| formula | space group | case | method | remark | result | measured |
|---|---|---|---|---|---|---|
| YBO2Se | Cmc21 | (100) slab, 11.2 Å film | DFT (LDA) | doubtful: it includes the strain energy of another functional's geometry | surface energy 0.50 J/m2 | - |
| 2H-NbS2 | - | W atom occupying a Nb lattice site (W_Nb), 1 in 8 | rev-vdW-DF2 | - | substitution energy 0.84 eV | - |
| Mn2CoPtNi8 | P2/m | Al substituting for Ni (site 2 of 5), 12.5% Al | DFT-r2SCAN | - | lattice constant a 5.125 Å; lattice constant b 3.566 Å; lattice constant c 8.126 Å; mean distance from the doped site to its 12 nearest neighbours 2.576 Å; change in volume per atom 2.078 % | - |
| MnK4Br6 | R-3c | neutral vacancy on the Mn sublattice (V_Mn), 44-atom cell, from the pure elements | r²SCAN+rVV10 | doubtful: it includes the strain energy of another functional's geometry | formation energy 4.28 eV | - |
| CoMoNb2 | Fm-3m | (110) slab, 6.6 Å film | HISS | doubtful | work function 4.55 eV | - |
| HgBa2S3 | Pnma | neutral vacancy on the S sublattice (V_S) (site 3 of 3), 48-atom cell, from the pure elements | vdW-DF-C09 | doubtful: it includes the strain energy of another functional's geometry | formation energy 2.58 eV | - |
| AgScSe2 | R3m | Te atom occupying a Se lattice site (Te_Se) (6-fold site), 1 in 14 | r²SCAN+D3(BJ)-ATM+SOC | doubtful: it includes the strain energy of another functional's geometry | substitution energy 0.71 eV | - |
| HfGeO4 | I41/a | Re substituting for Hf, 1 in 10 | r²SCAN+rVV10 | - | net spin moment of the cell 1 μB; largest spin moment on one atom 0.625 μB | - |
| AlAg2La8 | C2/m | - | PET-OMAD-S (machine-learned potential) | without LO-TO splitting | highest zone-center phonon 251 cm-1 | - |
| CuNi | C2/m | (001) slab, 15.4 Å film | PET-OMat-S (machine-learned potential) | - | surface energy 2.17 J/m2 | - |
| Pb4CdSeS2Te2 | C2/m | - | DFT-PBEsol | - | calculated band gap 0.52 eV | - |
| Sb3Te2Se2 | C2/m | (110) slab, 12.2 Å film | DFT-r2SCAN | - | mean distance to the nearest neighbour 2.768 Å; distance between the film's outermost nuclei 10.66 Å; shortest distance between two atoms 2.637 Å | - |
| Al4Ir2Mn | - | thin (0001)-oriented layer, about 13 Å thick (on the ordered crystal's own axes), with In for the outermost Al | PBEsol+DMFT | - | largest lasting moment of a d shell in the paramagnet 3.155 μB; largest instantaneous moment of a d shell 3.366 μB | - |
| ZnCdS2 | I-42d | (110) slab, 6.0 Å film | DFT-r2SCAN | - | surface energy 0.53 J/m2 | - |
| AlRu2La2 | Immm | (100) slab, 4.0 Å film | DFT-PBEsol | - | density of states within about 0.2 eV of the Fermi level 0.824 states/eV per atom | - |
| Mn2BaGe2 | I4/mmm | (100) slab, 4.0 Å film | PBEsol+SOC | - | work function 3.24 eV | - |
| Sn4Ni2Pd | C2/m | (110) slab, 11.6 Å film | MACE-MPA-0 (machine-learned potential) | - | surface energy 0.89 J/m2 | - |
| CdO | P63/mmc | (10-11) slab, 8.2 Å film | DFT-HSE06 | - | surface energy 0.91 J/m2 | CdO (Fm-3m): mean surface energy = 0.5 J/m² (rough surface enthalpy from heat of dissolution of powder, heat of solution calorimetry) |
| MoTa2 | P-3m1 | - | DFT-r2SCAN | - | formation energy -0.11 eV/atom | - |
| KBaCoH6 | F-43m | Eu substituting for K, 1 in 8 | DFT-HSE06 | - | calculated gap between filled and empty levels 0.000 eV | - |
| FeRuLaP2 | I-4m2 | - | MACE-MPA-0 (machine-learned potential) | without LO-TO splitting | highest zone-center phonon 364 cm-1 | - |
| HgCd2SnSe4 | I-4 | - | DFT-r2SCAN | - | hole mass (harmonic mean over directions) 0.726 m_e; energy of mixing from SnHg3Se4 and SnCd3Se4 in the I-42m structure 2.824 meV/atom | - |
| SnZn2GeO6 | R3 | - | v2-sregTM | - | electron effective mass 0.21 m_e | - |
| MoZrTi2C4 | R3m | - | r²SCAN+SOC | - | density of states within about 0.4 eV of the Fermi level 0.266 states/eV per atom | - |
| Ni3AgSn2Sb | Cm | (010) surface, 4.1 Å film | DFT-r2SCAN | - | work function 4.44 eV | - |
| GaNi2V | P63/mmc | neutral N interstitial (N_i), 32-atom cell | r²SCAN+rVV10 | - | density of states within about 0.4 eV of the Fermi level 0.671 states/eV per atom | - |
| Pt3Cu8 | C2/m | - | PET-OMat-S (machine-learned potential) | - | volume 13.0 Å³/atom | - |
| Co2P2O7 | C2/m | (110) slab, 5.0 Å film | DFT-r2SCAN | - | electron affinity 4.92 eV | - |
| In3Ti2Hf3 | P63/mcm | (10-10) slab, 14.2 Å film | r²SCAN+SOC | - | density of states within about 0.2 eV of the Fermi level 1.153 states/eV per atom | - |
| Al10IrCuCo8 | P2/m | - | DFT (LDA) | - | calculated band gap 0.00 eV | - |
| HfInCuSe4 | Imma | neutral vacancy on the Se sublattice (V_Se) (next to 1 Cu, 1 Hf and 2 In), 28-atom cell, from the pure elements | DFT-PBEsol | - | formation energy 2.49 eV | - |
| wurtzite SiC | - | Se atom occupying a Si lattice site (Se_Si), 1 in 18 | SCAN0 | - | calculated widest gap near the Fermi level 1.347 eV; calculated gap between filled and empty levels 1.244 eV | undoped SiC (2H, P63mc): band gap = 3.2 eV |